Q: What does LAK + Landauer transport give for substitutional Zn on Al sites at the θ-CuAl2 (101)[010] symmetric tilt boundary (4.34 solutes per nm² of boundary) (remark: the same calculation in r2SCAN missed its lab check on pure metals' clean boundaries; a lower structure of the clean boundary exists; may not be converged)?
A: The specific resistance added to the clean boundary's is -0.063 fΩ m², the specific resistance is 0.614 fΩ m², the mean electron reflection probability is 37.0 % and the Landauer conductance per area is 0.6028 ×10¹⁵ S/m².